Relaxed structures from a DFT study of the ligand transfer F* + SnCl4 → Cl* + SnFCl3, which hands Cl to a top Zr atom (originally bonded to 5 F and 3 O) on fluorinated monoclinic ZrO2(-111), with 18.0 F per nm²

They can include metastable forms and reference structures, such as a clean host or a free molecule. Learned potentials proposed many of the starting structures, and made any amorphous part.

A slab (Cl4F48O48SnZr36), relaxed in r2SCAN+rVV10 with the first 48 atoms held:
137
Lattice="11.9703 0 0 -4.9808 11.1149 0 0 0 27.5" pbc="T T F"
F 9.416 1.998 6.005
F 3.769 5.708 6.004
F -1.879 9.416 6
F 6.556 1.361 6.582
F 0.907 5.067 6.582
F 7.224 8.771 6.582
F 2.499 2.951 6.812
F 8.819 6.657 6.812
F 3.168 10.36 6.813
F -0.054 2.424 6.918
F 6.268 6.127 6.92
F 0.618 9.832 6.919
F 1.662 0.015 7.116
F 7.983 3.722 7.116
F 2.332 7.427 7.116
F 10.669 0.321 7.457
F 5.018 4.027 7.456
F -0.633 7.733 7.457
Zr 9.733 2.516 7.792
Zr 4.082 6.221 7.793
Zr -1.568 9.925 7.79
O 4.276 0.652 7.855
O -1.375 4.358 7.854
O 4.945 8.062 7.856
Zr 6.382 0.217 8.083
Zr 0.73 3.923 8.081
Zr 7.05 7.628 8.082
Zr 3.832 2.529 8.253
Zr -1.818 6.235 8.253
Zr 4.502 9.94 8.254
F 8.421 0.907 8.529
F 2.77 4.612 8.528
F -2.88 8.319 8.529
Zr 0.496 0.382 8.725
Zr 6.815 4.087 8.724
Zr 1.165 7.793 8.724
F 1.828 2.098 8.913
F 8.149 5.802 8.914
F 2.499 9.507 8.915
O 5.924 2.207 8.965
O 0.273 5.912 8.964
O 6.593 9.617 8.966
O -0.662 2.122 9.224
O 5.658 5.827 9.225
O 0.008 9.533 9.225
O 8.57 3.279 9.473
O 2.92 6.984 9.473
O -2.73 10.69 9.473
O 3.85 2.963 10.199
O -1.799 6.671 10.2
O 4.521 10.375 10.2
O 6.656 0.24 10.513
O 1.006 3.945 10.512
O 7.326 7.651 10.514
O 0.224 0.289 10.839
O 6.544 3.994 10.839
O 0.894 7.699 10.839
Zr 5.558 2.019 11.125
Zr -0.093 5.726 11.126
Zr 6.227 9.429 11.127
O 4.252 0.461 11.313
Zr -0.284 2.362 11.332
O -1.397 4.166 11.308
Zr 6.037 6.067 11.338
O 4.922 7.871 11.312
Zr 0.386 9.771 11.338
Zr 8.606 3.539 11.54
Zr 2.957 7.244 11.545
Zr -2.694 10.95 11.545
O 9.722 1.735 11.563
O 4.072 5.44 11.565
O -1.581 9.147 11.565
Zr 8.419 0.178 11.753
Zr 2.769 3.883 11.751
Zr -2.882 7.589 11.753
O 1.774 1.908 12.04
O 8.1 5.612 12.036
O 2.449 9.318 12.037
O 7.32 1.957 12.366
O 1.671 5.663 12.364
O -3.981 9.37 12.368
O 4.479 2.936 12.684
O -1.172 6.644 12.684
O 5.146 10.345 12.686
O -0.259 2.617 13.407
O 6.067 6.32 13.407
O 0.413 10.02 13.408
O 8.998 3.785 13.645
O 2.672 0.088 13.657
O 3.34 7.494 13.658
O 2.4 3.689 13.906
O -3.252 7.399 13.908
O 3.068 11.101 13.908
F 0.18 0.099 13.974
F 6.507 3.799 13.971
F 0.854 7.504 13.974
Zr 7.832 5.519 14.147
Zr 2.182 9.224 14.148
Zr 1.515 1.813 14.153
F -0.085 4.979 14.342
F 5.553 1.272 14.353
F 6.222 8.684 14.354
Zr 4.497 3.363 14.626
Zr -1.151 7.073 14.628
Zr 5.163 10.773 14.63
Zr 7.59 1.965 14.815
Zr 1.946 5.671 14.811
Zr -3.711 9.378 14.812
O 9.698 1.541 15.012
O 4.054 5.241 15.018
O -1.605 8.949 15.028
Zr -1.414 3.378 15.063
Zr 4.908 7.086 15.103
Zr -0.744 10.79 15.101
F 3.303 1.876 15.432
F -2.336 5.566 15.393
F 3.97 9.283 15.431
F 0.334 2.181 15.757
F 6.666 5.881 15.758
F 1.013 9.583 15.759
F 8.402 3.472 15.958
F 2.749 7.161 15.975
F -2.913 10.878 15.968
F 5.849 2.93 16.062
F 0.192 6.63 16.064
F 6.508 10.342 16.066
F 7.424 0.805 16.301
F 1.789 4.511 16.299
F 8.09 8.223 16.303
F -1.038 3.974 16.848
F 4.565 0.199 16.883
F 5.239 7.607 16.884
Cl 8.961 5.724 18.51
Cl 9.601 1.909 18.656
Sn -1.789 4.004 19.452
Cl 0.472 4.392 19.485
Cl 9.515 3.969 21.659

A slab (Cl4F48O48SnZr36), relaxed in r2SCAN+rVV10 with the first 48 atoms held:
137
Lattice="11.9703 0 0 -4.9808 11.1149 0 0 0 27.5" pbc="T T F"
F 9.416 1.998 6.005
F 3.769 5.708 6.004
F -1.879 9.416 6
F 6.556 1.361 6.582
F 0.907 5.067 6.582
F 7.224 8.771 6.582
F 2.499 2.951 6.812
F 8.819 6.657 6.812
F 3.168 10.36 6.813
F -0.054 2.424 6.918
F 6.268 6.127 6.92
F 0.618 9.832 6.919
F 1.662 0.015 7.116
F 7.983 3.722 7.116
F 2.332 7.427 7.116
F 10.669 0.321 7.457
F 5.018 4.027 7.456
F -0.633 7.733 7.457
Zr 9.733 2.516 7.792
Zr 4.082 6.221 7.793
Zr -1.568 9.925 7.79
O 4.276 0.652 7.855
O -1.375 4.358 7.854
O 4.945 8.062 7.856
Zr 6.382 0.217 8.083
Zr 0.73 3.923 8.081
Zr 7.05 7.628 8.082
Zr 3.832 2.529 8.253
Zr -1.818 6.235 8.253
Zr 4.502 9.94 8.254
F 8.421 0.907 8.529
F 2.77 4.612 8.528
F -2.88 8.319 8.529
Zr 0.496 0.382 8.725
Zr 6.815 4.087 8.724
Zr 1.165 7.793 8.724
F 1.828 2.098 8.913
F 8.149 5.802 8.914
F 2.499 9.507 8.915
O 5.924 2.207 8.965
O 0.273 5.912 8.964
O 6.593 9.617 8.966
O -0.662 2.122 9.224
O 5.658 5.827 9.225
O 0.008 9.533 9.225
O 8.57 3.279 9.473
O 2.92 6.984 9.473
O -2.73 10.69 9.473
O 3.852 2.963 10.199
O -1.798 6.671 10.198
O 4.522 10.374 10.202
O 6.66 0.243 10.519
O 1.005 3.946 10.512
O 7.324 7.654 10.512
O 0.223 0.289 10.84
O 6.544 3.991 10.84
O 0.893 7.698 10.839
Zr 5.557 2.02 11.127
Zr -0.093 5.725 11.126
Zr 6.227 9.429 11.129
O 4.253 0.462 11.308
Zr -0.284 2.362 11.339
O -1.401 4.167 11.308
Zr 6.034 6.066 11.335
O 4.921 7.87 11.313
Zr 0.387 9.772 11.337
Zr 8.608 3.542 11.543
Zr 2.956 7.243 11.543
Zr -2.694 10.952 11.544
O 9.722 1.736 11.567
O 4.069 5.439 11.56
O -1.579 9.148 11.563
Zr -2.88 7.59 11.746
Zr 8.422 0.175 11.756
Zr 2.768 3.882 11.75
O 1.78 1.908 12.034
O 8.096 5.615 12.027
O 2.45 9.312 12.035
O 7.324 1.958 12.379
O 1.668 5.662 12.368
O -3.98 9.37 12.367
O 4.479 2.937 12.683
O -1.175 6.638 12.681
O 5.144 10.338 12.695
O -0.243 2.64 13.404
O 6.056 6.312 13.403
O 0.416 10.029 13.4
O 2.668 0.089 13.656
O 8.979 3.798 13.661
O 3.333 7.483 13.66
O 2.403 3.694 13.903
O -3.252 7.398 13.893
O 3.063 11.091 13.905
F 0.178 0.11 13.953
F 6.504 3.802 13.971
F 0.846 7.505 13.968
Zr 1.511 1.821 14.148
Zr 7.827 5.532 14.137
Zr 2.18 9.221 14.146
F 6.224 8.667 14.342
F 5.554 1.276 14.351
F -0.103 4.986 14.357
Zr 4.499 3.364 14.628
Zr -1.16 7.066 14.628
Zr 5.172 10.769 14.637
Zr 7.604 1.972 14.77
Zr 1.944 5.677 14.798
Zr -3.704 9.381 14.797
O 9.703 1.542 14.931
O 4.05 5.241 15.027
O -1.596 8.949 15.003
Zr -1.413 3.385 15.102
Zr 4.905 7.086 15.104
Zr -0.743 10.793 15.097
F 3.301 1.879 15.432
F -2.362 5.58 15.43
F 3.976 9.275 15.427
F 0.996 9.575 15.745
F 0.324 2.152 15.758
F 6.665 5.881 15.756
F 8.428 3.41 15.989
F 2.74 7.163 15.976
F 6.576 10.304 16.028
F -2.885 10.864 15.973
F 5.849 2.936 16.058
F 0.185 6.648 16.067
F 7.432 0.801 16.276
F 1.77 4.517 16.288
F 8.127 8.203 16.28
F 4.584 0.203 16.88
F -1.058 3.928 16.874
F 5.236 7.607 16.888
Cl 10.035 0.829 18.106
Cl 2.357 9.391 18.543
Cl 6.575 1.992 19.172
Sn 8.112 0.302 19.286
Cl 8.749 0.066 21.48

A slab (Cl4F48O48SnZr36), relaxed in r2SCAN+rVV10 with the first 48 atoms held:
137
Lattice="11.9703 0 0 -4.9808 11.1149 0 0 0 27.5" pbc="T T F"
F 9.416 1.998 6.005
F 3.769 5.708 6.004
F -1.879 9.416 6
F 6.556 1.361 6.582
F 0.907 5.067 6.582
F 7.224 8.771 6.582
F 2.499 2.951 6.812
F 8.819 6.657 6.812
F 3.168 10.36 6.813
F -0.054 2.424 6.918
F 6.268 6.127 6.92
F 0.618 9.832 6.919
F 1.662 0.015 7.116
F 7.983 3.722 7.116
F 2.332 7.427 7.116
F 10.669 0.321 7.457
F 5.018 4.027 7.456
F -0.633 7.733 7.457
Zr 9.733 2.516 7.792
Zr 4.082 6.221 7.793
Zr -1.568 9.925 7.79
O 4.276 0.652 7.855
O -1.375 4.358 7.854
O 4.945 8.062 7.856
Zr 6.382 0.217 8.083
Zr 0.73 3.923 8.081
Zr 7.05 7.628 8.082
Zr 3.832 2.529 8.253
Zr -1.818 6.235 8.253
Zr 4.502 9.94 8.254
F 8.421 0.907 8.529
F 2.77 4.612 8.528
F -2.88 8.319 8.529
Zr 0.496 0.382 8.725
Zr 6.815 4.087 8.724
Zr 1.165 7.793 8.724
F 1.828 2.098 8.913
F 8.149 5.802 8.914
F 2.499 9.507 8.915
O 5.924 2.207 8.965
O 0.273 5.912 8.964
O 6.593 9.617 8.966
O -0.662 2.122 9.224
O 5.658 5.827 9.225
O 0.008 9.533 9.225
O 8.57 3.279 9.473
O 2.92 6.984 9.473
O -2.73 10.69 9.473
O 3.851 2.962 10.199
O -1.797 6.671 10.197
O 4.521 10.374 10.203
O 6.658 0.243 10.52
O 1.006 3.945 10.513
O 7.324 7.655 10.511
O 0.223 0.288 10.841
O 6.543 3.991 10.839
O 0.893 7.698 10.839
Zr 5.556 2.02 11.128
Zr -0.091 5.724 11.125
Zr 6.226 9.43 11.129
O 4.252 0.462 11.315
Zr -0.285 2.363 11.336
O -1.401 4.167 11.301
Zr 6.034 6.067 11.334
O 4.921 7.871 11.313
Zr 0.387 9.771 11.341
Zr 8.608 3.543 11.542
Zr 2.955 7.245 11.545
Zr -2.693 10.951 11.544
O 9.72 1.736 11.565
O 4.069 5.44 11.561
O -1.579 9.147 11.564
Zr -2.879 7.587 11.744
Zr 8.421 0.175 11.757
Zr 2.769 3.884 11.75
O 1.781 1.906 12.034
O 8.094 5.615 12.025
O 2.449 9.313 12.036
O 7.322 1.958 12.379
O 1.669 5.662 12.368
O -3.98 9.369 12.37
O 4.478 2.937 12.684
O -1.172 6.635 12.679
O 5.144 10.34 12.696
O -0.247 2.641 13.397
O 6.059 6.317 13.404
O 0.416 10.026 13.407
O 2.659 0.081 13.664
O 8.985 3.808 13.653
O 3.335 7.487 13.661
O 2.4 3.694 13.903
O -3.248 7.395 13.887
O 3.063 11.09 13.903
F 0.174 0.109 13.956
F 6.501 3.801 13.976
F 0.849 7.503 13.971
Zr 1.508 1.823 14.141
Zr 7.828 5.53 14.139
Zr 2.178 9.223 14.15
F 6.224 8.675 14.348
F 5.541 1.275 14.353
F -0.101 4.984 14.359
Zr 4.493 3.362 14.631
Zr -1.158 7.062 14.625
Zr 5.169 10.77 14.638
Zr 7.596 1.967 14.774
Zr 1.944 5.677 14.804
Zr -3.699 9.379 14.785
O 9.698 1.543 14.932
O 4.049 5.241 15.024
O -1.59 8.944 14.999
Zr -1.419 3.385 15.098
Zr 4.907 7.085 15.102
Zr -0.745 10.79 15.11
F 3.29 1.876 15.434
F -2.361 5.581 15.434
F 3.974 9.28 15.433
F 0.309 2.148 15.742
F 6.661 5.874 15.757
F 1.011 9.583 15.763
F 8.421 3.421 15.977
F 2.746 7.16 15.979
F 6.577 10.315 16.039
F -2.884 10.842 15.986
F 5.833 2.938 16.067
F 0.189 6.643 16.066
F 7.412 0.812 16.269
F 1.772 4.509 16.291
F 8.128 8.187 16.259
F 4.561 0.191 16.896
F -1.064 3.915 16.876
F 5.246 7.613 16.884
Cl 9.841 0.807 18.1
Cl 1.504 1.843 18.632
Cl 7.433 9.39 19.144
Sn -0.19 0.464 19.326
Cl 11.262 0.961 21.504

A slab (ClF47O48Zr36), relaxed in r2SCAN+rVV10 with the first 48 atoms held:
132
Lattice="11.9703 0 0 -4.9808 11.1149 0 0 0 27.5" pbc="T T F"
F 9.416 1.998 6.005
F 3.769 5.708 6.004
F -1.879 9.416 6
F 6.556 1.361 6.582
F 0.907 5.067 6.582
F 7.224 8.771 6.582
F 2.499 2.951 6.812
F 8.819 6.657 6.812
F 3.168 10.36 6.813
F -0.054 2.424 6.918
F 6.268 6.127 6.92
F 0.618 9.832 6.919
F 1.662 0.015 7.116
F 7.983 3.722 7.116
F 2.332 7.427 7.116
F 10.669 0.321 7.457
F 5.018 4.027 7.456
F -0.633 7.733 7.457
Zr 9.733 2.516 7.792
Zr 4.082 6.221 7.793
Zr -1.568 9.925 7.79
O 4.276 0.652 7.855
O -1.375 4.358 7.854
O 4.945 8.062 7.856
Zr 6.382 0.217 8.083
Zr 0.73 3.923 8.081
Zr 7.05 7.628 8.082
Zr 3.832 2.529 8.253
Zr -1.818 6.235 8.253
Zr 4.502 9.94 8.254
F 8.421 0.907 8.529
F 2.77 4.612 8.528
F -2.88 8.319 8.529
Zr 0.496 0.382 8.725
Zr 6.815 4.087 8.724
Zr 1.165 7.793 8.724
F 1.828 2.098 8.913
F 8.149 5.802 8.914
F 2.499 9.507 8.915
O 5.924 2.207 8.965
O 0.273 5.912 8.964
O 6.593 9.617 8.966
O -0.662 2.122 9.224
O 5.658 5.827 9.225
O 0.008 9.533 9.225
O 8.57 3.279 9.473
O 2.92 6.984 9.473
O -2.73 10.69 9.473
O 3.855 2.963 10.197
O -1.8 6.669 10.195
O 4.52 10.376 10.209
O 6.663 0.246 10.532
O 1.007 3.938 10.505
O 7.325 7.663 10.52
O 0.227 0.287 10.843
O 6.542 3.991 10.842
O 0.892 7.7 10.838
Zr 5.565 2.02 11.129
Zr -0.087 5.719 11.117
Zr 6.21 9.443 11.152
O 4.248 0.463 11.313
Zr -0.289 2.359 11.328
O -1.396 4.164 11.303
Zr 6.036 6.076 11.344
O 4.915 7.873 11.304
Zr 0.389 9.775 11.339
O 9.714 1.74 11.549
Zr 8.606 3.547 11.546
Zr 2.955 7.243 11.545
Zr -2.689 10.949 11.537
O 4.079 5.438 11.578
O -1.586 9.144 11.563
Zr 2.772 3.88 11.743
Zr -2.883 7.578 11.735
Zr 8.44 0.174 11.78
O 1.782 1.904 12.034
O 8.085 5.62 12.03
O 2.452 9.312 12.034
O 7.324 1.963 12.396
O 1.669 5.654 12.354
O -3.989 9.373 12.4
O 4.468 2.926 12.679
O -1.17 6.621 12.665
O 5.171 10.353 12.725
O -0.277 2.566 13.396
O 6.091 6.409 13.414
O 0.413 10.041 13.397
O 8.996 3.836 13.636
O 2.62 0.051 13.672
O 3.319 7.471 13.655
O 2.391 3.688 13.899
F 6.47 3.842 13.949
O -3.224 7.388 13.889
F 0.845 7.498 13.95
O 3.052 11.089 13.925
Zr 1.485 1.819 14.134
Zr 2.163 9.212 14.135
F 0.16 0.058 14.225
Zr 7.824 5.53 14.162
F 5.53 1.278 14.345
F -0.091 4.955 14.339
F 6.241 8.787 14.543
Zr 4.47 3.363 14.621
Zr -1.14 7.043 14.606
Zr -3.608 9.368 14.713
Zr 5.088 10.801 14.734
Zr 7.563 1.998 14.784
Zr 1.957 5.676 14.792
O 9.644 1.605 14.948
O 4.066 5.253 14.983
O -1.534 8.931 14.957
Zr -1.431 3.406 15.104
Zr 4.903 7.107 15.119
Zr -0.733 10.8 15.128
F 3.281 1.856 15.417
F -2.344 5.586 15.441
F 3.911 9.23 15.418
F 0.374 2.302 15.752
F 6.66 5.905 15.767
F 1.005 9.588 15.758
F 8.325 3.532 15.921
F 5.822 2.94 16.049
F 0.202 6.61 16.046
F 2.731 7.147 15.977
F -2.814 10.782 16.01
F 7.433 0.841 16.283
F 1.824 4.529 16.296
F 8.148 8.269 16.255
F 4.623 0.243 16.888
F -1.189 3.854 16.918
F 5.166 7.523 16.936
Cl 6.136 10.65 16.881

A slab (Cl4F48O48SnZr36), relaxed in r2SCAN+rVV10 with the first 48 atoms held:
137
Lattice="11.9703 0 0 -4.9808 11.1149 0 0 0 27.5" pbc="T T F"
F 9.416 1.998 6.005
F 3.769 5.708 6.004
F -1.879 9.416 6
F 6.556 1.361 6.582
F 0.907 5.067 6.582
F 7.224 8.771 6.582
F 2.499 2.951 6.812
F 8.819 6.657 6.812
F 3.168 10.36 6.813
F -0.054 2.424 6.918
F 6.268 6.127 6.92
F 0.618 9.832 6.919
F 1.662 0.015 7.116
F 7.983 3.722 7.116
F 2.332 7.427 7.116
F 10.669 0.321 7.457
F 5.018 4.027 7.456
F -0.633 7.733 7.457
Zr 9.733 2.516 7.792
Zr 4.082 6.221 7.793
Zr -1.568 9.925 7.79
O 4.276 0.652 7.855
O -1.375 4.358 7.854
O 4.945 8.062 7.856
Zr 6.382 0.217 8.083
Zr 0.73 3.923 8.081
Zr 7.05 7.628 8.082
Zr 3.832 2.529 8.253
Zr -1.818 6.235 8.253
Zr 4.502 9.94 8.254
F 8.421 0.907 8.529
F 2.77 4.612 8.528
F -2.88 8.319 8.529
Zr 0.496 0.382 8.725
Zr 6.815 4.087 8.724
Zr 1.165 7.793 8.724
F 1.828 2.098 8.913
F 8.149 5.802 8.914
F 2.499 9.507 8.915
O 5.924 2.207 8.965
O 0.273 5.912 8.964
O 6.593 9.617 8.966
O -0.662 2.122 9.224
O 5.658 5.827 9.225
O 0.008 9.533 9.225
O 8.57 3.279 9.473
O 2.92 6.984 9.473
O -2.73 10.69 9.473
O 3.854 2.937 10.206
O -1.791 6.682 10.189
O 4.508 10.356 10.231
O 0.997 3.958 10.515
O 7.318 7.67 10.545
O 6.684 0.239 10.571
O 0.222 0.295 10.843
O 6.543 3.966 10.837
O 0.899 7.711 10.847
Zr 5.563 2.017 11.156
Zr -0.127 5.742 11.165
Zr 6.203 9.453 11.194
O 4.256 0.478 11.34
Zr -0.288 2.377 11.321
O -1.428 4.164 11.27
Zr 6.034 6.067 11.301
O 4.925 7.858 11.358
Zr 0.416 9.784 11.358
Zr 8.615 3.52 11.516
O 4.043 5.44 11.485
Zr 2.949 7.242 11.535
O -1.553 9.168 11.537
Zr -2.684 10.959 11.52
O 9.72 1.724 11.559
Zr 2.786 3.889 11.728
Zr -2.841 7.592 11.739
Zr 8.484 0.111 11.858
O 1.783 1.917 12.009
O 8.09 5.594 11.976
O 2.47 9.278 12.122
O 1.646 5.665 12.378
O -3.937 9.409 12.386
O 7.324 1.932 12.462
O 4.545 3.016 12.712
O -1.23 6.585 12.706
O 5.137 10.301 12.764
O -0.194 2.816 13.365
O 5.975 6.105 13.375
O 0.525 10.183 13.401
O 2.604 0.122 13.673
O 8.858 3.737 13.655
O 3.285 7.347 13.65
O 8.625 7.37 13.805
O 2.425 3.729 13.885
F 0.168 0.156 14.001
F 0.725 7.534 14.014
Zr 1.47 1.879 14.091
Zr 7.789 5.505 14.055
O 3.065 11.035 14.107
Zr 2.165 9.144 14.244
F 6.338 8.582 14.329
F 5.487 1.427 14.458
F -0.132 5.134 14.505
O -1.481 9.041 14.468
O 9.833 1.566 14.589
Zr 7.796 1.94 14.618
F 6.504 3.744 14.554
Zr -3.56 9.379 14.649
Zr 4.395 3.399 14.704
Zr 1.965 5.767 14.66
Zr -1.317 7.111 14.774
Zr 5.28 10.776 14.925
Zr -0.707 10.844 15.012
Zr -1.377 3.429 15.138
O 4.01 5.3 15.097
Zr 4.961 7.078 15.062
F 4.092 9.08 15.259
F 3.161 1.865 15.411
F 9.505 5.455 15.387
F 0.289 2.126 15.733
F 6.802 6.162 15.724
F 2.384 7.422 15.845
F 0.931 9.694 15.793
F 8.678 3.188 16.043
F 6.976 10.06 16.022
F -3.002 7.993 16.077
F -2.552 10.599 16.052
F 1.713 4.715 16.231
F -0.221 6.972 16.334
F 6.986 1.384 16.384
F 5.069 3.087 16.593
F 4.668 0.46 16.868
F -0.952 3.955 16.89
F 4.978 7.369 16.923
Cl 9.58 0.113 17.157
Sn 5.749 1.751 18.209
Cl 7.184 3.457 18.788
Cl 1.632 10.951 19.15
Cl 3.729 2.198 19.225

A slab (Cl4F48O48SnZr36), relaxed in r2SCAN+rVV10 with the first 48 atoms held:
137
Lattice="11.9703 0 0 -4.9808 11.1149 0 0 0 27.5" pbc="T T F"
F 9.416 1.998 6.005
F 3.769 5.708 6.004
F -1.879 9.416 6
F 6.556 1.361 6.582
F 0.907 5.067 6.582
F 7.224 8.771 6.582
F 2.499 2.951 6.812
F 8.819 6.657 6.812
F 3.168 10.36 6.813
F -0.054 2.424 6.918
F 6.268 6.127 6.92
F 0.618 9.832 6.919
F 1.662 0.015 7.116
F 7.983 3.722 7.116
F 2.332 7.427 7.116
F 10.669 0.321 7.457
F 5.018 4.027 7.456
F -0.633 7.733 7.457
Zr 9.733 2.516 7.792
Zr 4.082 6.221 7.793
Zr -1.568 9.925 7.79
O 4.276 0.652 7.855
O -1.375 4.358 7.854
O 4.945 8.062 7.856
Zr 6.382 0.217 8.083
Zr 0.73 3.923 8.081
Zr 7.05 7.628 8.082
Zr 3.832 2.529 8.253
Zr -1.818 6.235 8.253
Zr 4.502 9.94 8.254
F 8.421 0.907 8.529
F 2.77 4.612 8.528
F -2.88 8.319 8.529
Zr 0.496 0.382 8.725
Zr 6.815 4.087 8.724
Zr 1.165 7.793 8.724
F 1.828 2.098 8.913
F 8.149 5.802 8.914
F 2.499 9.507 8.915
O 5.924 2.207 8.965
O 0.273 5.912 8.964
O 6.593 9.617 8.966
O -0.662 2.122 9.224
O 5.658 5.827 9.225
O 0.008 9.533 9.225
O 8.57 3.279 9.473
O 2.92 6.984 9.473
O -2.73 10.69 9.473
O 3.85 2.963 10.2
O -1.799 6.671 10.199
O 4.521 10.375 10.2
O 6.656 0.24 10.514
O 1.006 3.945 10.512
O 7.325 7.651 10.513
O 0.224 0.29 10.839
O 6.544 3.993 10.839
O 0.894 7.699 10.839
Zr 5.558 2.019 11.126
Zr -0.093 5.725 11.126
Zr 6.227 9.429 11.126
O 4.253 0.462 11.313
Zr -0.284 2.362 11.334
O -1.398 4.166 11.308
Zr 6.036 6.067 11.337
O 4.922 7.871 11.312
Zr 0.386 9.771 11.338
Zr 8.606 3.538 11.541
Zr 2.956 7.244 11.545
Zr -2.694 10.952 11.545
O 9.722 1.735 11.564
O 4.071 5.44 11.564
O -1.581 9.147 11.564
Zr 8.419 0.177 11.753
Zr 2.769 3.882 11.752
Zr -2.881 7.59 11.751
O 1.775 1.908 12.041
O 8.099 5.613 12.034
O 2.449 9.317 12.037
O 7.321 1.956 12.366
O 1.671 5.662 12.364
O -3.981 9.371 12.367
O 4.48 2.936 12.684
O -1.173 6.643 12.683
O 5.146 10.344 12.685
O -0.257 2.62 13.407
O 6.065 6.319 13.405
O 0.413 10.02 13.408
O 9 3.79 13.648
O 2.671 0.087 13.658
O 3.338 7.491 13.658
O 2.401 3.69 13.906
O -3.252 7.401 13.904
O 3.067 11.099 13.909
F 0.18 0.1 13.973
F 6.51 3.798 13.972
F 0.852 7.503 13.972
Zr 7.833 5.523 14.142
Zr 2.18 9.222 14.149
Zr 1.514 1.814 14.155
F -0.089 4.981 14.344
F 5.555 1.272 14.355
F 6.222 8.682 14.352
Zr 4.501 3.362 14.628
Zr -1.152 7.072 14.628
Zr 5.163 10.769 14.629
Zr 7.593 1.962 14.816
Zr 1.945 5.671 14.809
Zr -3.71 9.379 14.809
O 9.702 1.538 15.004
O 4.054 5.24 15.019
O -1.605 8.948 15.027
Zr -1.414 3.377 15.07
Zr 4.907 7.085 15.104
Zr -0.744 10.789 15.102
F 3.303 1.877 15.432
F -2.344 5.572 15.399
F 3.972 9.277 15.429
F 0.333 2.181 15.76
F 6.665 5.881 15.755
F 1.012 9.582 15.76
F 8.416 3.456 15.967
F 2.747 7.159 15.975
F -2.911 10.878 15.969
F 5.855 2.933 16.063
F 0.19 6.634 16.065
F 6.51 10.339 16.063
F 7.429 0.802 16.301
F 1.786 4.513 16.298
F 8.09 8.222 16.298
F -1.032 3.99 16.847
F 4.569 0.202 16.881
F 5.237 7.601 16.888
Cl 8.821 5.616 18.509
Cl 9.704 1.858 18.643
Sn 10.139 3.979 19.463
Cl 0.397 4.519 19.518
Cl 9.453 3.875 21.661

A slab (ClF47O48Zr36), relaxed in r2SCAN+rVV10 with the first 48 atoms held:
132
Lattice="11.9703 0 0 -4.9808 11.1149 0 0 0 27.5" pbc="T T F"
F 9.416 1.998 6.005
F 3.769 5.708 6.004
F -1.879 9.416 6
F 6.556 1.361 6.582
F 0.907 5.067 6.582
F 7.224 8.771 6.582
F 2.499 2.951 6.812
F 8.819 6.657 6.812
F 3.168 10.36 6.813
F -0.054 2.424 6.918
F 6.268 6.127 6.92
F 0.618 9.832 6.919
F 1.662 0.015 7.116
F 7.983 3.722 7.116
F 2.332 7.427 7.116
F 10.669 0.321 7.457
F 5.018 4.027 7.456
F -0.633 7.733 7.457
Zr 9.733 2.516 7.792
Zr 4.082 6.221 7.793
Zr -1.568 9.925 7.79
O 4.276 0.652 7.855
O -1.375 4.358 7.854
O 4.945 8.062 7.856
Zr 6.382 0.217 8.083
Zr 0.73 3.923 8.081
Zr 7.05 7.628 8.082
Zr 3.832 2.529 8.253
Zr -1.818 6.235 8.253
Zr 4.502 9.94 8.254
F 8.421 0.907 8.529
F 2.77 4.612 8.528
F -2.88 8.319 8.529
Zr 0.496 0.382 8.725
Zr 6.815 4.087 8.724
Zr 1.165 7.793 8.724
F 1.828 2.098 8.913
F 8.149 5.802 8.914
F 2.499 9.507 8.915
O 5.924 2.207 8.965
O 0.273 5.912 8.964
O 6.593 9.617 8.966
O -0.662 2.122 9.224
O 5.658 5.827 9.225
O 0.008 9.533 9.225
O 8.57 3.279 9.473
O 2.92 6.984 9.473
O -2.73 10.69 9.473
O 3.852 2.969 10.209
O -1.783 6.682 10.195
O 4.523 10.39 10.219
O 1.012 3.949 10.543
O 7.348 7.683 10.548
O 6.671 0.236 10.553
O 0.238 0.293 10.806
O 6.538 3.987 10.839
O 0.901 7.711 10.842
Zr 5.548 2.038 11.169
O -1.432 4.146 11.21
Zr -0.117 5.714 11.167
O 4.915 7.859 11.229
Zr 6.217 9.445 11.165
O 4.236 0.481 11.33
Zr 6.04 6.082 11.301
Zr 0.406 9.78 11.314
Zr -0.295 2.361 11.391
Zr 8.61 3.54 11.522
Zr 2.962 7.253 11.524
O -1.565 9.183 11.525
Zr -2.708 10.984 11.51
O 9.73 1.715 11.645
O 4.078 5.446 11.578
Zr -2.824 7.59 11.739
Zr 8.451 0.12 11.816
Zr 2.787 3.876 11.772
O 8.088 5.607 11.986
O 1.787 1.939 12.056
O 2.462 9.29 12.107
O 7.318 1.961 12.421
O 1.67 5.678 12.393
O -3.949 9.431 12.431
O 4.503 2.945 12.731
O -1.205 6.557 12.709
O 5.108 10.143 12.742
F -0.148 0.668 13.313
O 0.598 10.309 13.341
O -0.165 3.093 13.39
O 6.095 6.423 13.366
O 8.927 3.817 13.633
O 3.322 7.424 13.636
O 2.536 0.11 13.707
O -3.278 7.416 13.824
O 8.159 0.006 14.01
O 2.42 3.743 13.974
F 0.775 7.631 13.952
Zr 1.373 1.916 14.149
Zr 7.831 5.563 14.081
Zr 2.224 9.222 14.232
F 6.47 3.856 14.307
O -1.377 9.088 14.294
F 5.588 1.503 14.558
Zr 2.056 5.849 14.632
Zr -3.373 9.433 14.625
Zr 7.783 2.03 14.654
F -0.051 5.301 14.678
Zr 5.349 10.913 14.715
O 9.843 1.703 14.828
Zr 4.405 3.455 14.759
Zr -1.231 7.176 14.763
F 6.524 8.869 14.782
Zr -0.643 10.929 14.829
O 4.087 5.409 14.987
Zr 5.022 7.197 15.04
Zr -1.399 3.585 15.158
F 4.146 9.18 15.158
F 3.237 1.779 15.392
F -2.425 5.576 15.396
F -4.435 11.084 15.381
F 6.812 6.188 15.736
F 0.362 2.489 15.793
F 2.362 7.61 15.793
F 0.93 9.936 15.778
F 8.474 3.468 15.983
F -2.878 8.097 16.077
F -2.082 10.484 16.187
F 7.339 1.162 16.286
F 1.869 4.956 16.307
F -0.215 7.276 16.37
F 5.155 3.206 16.498
F 4.936 7.379 16.911
F -1.126 4.052 16.964
Cl 5.235 10.821 17.097
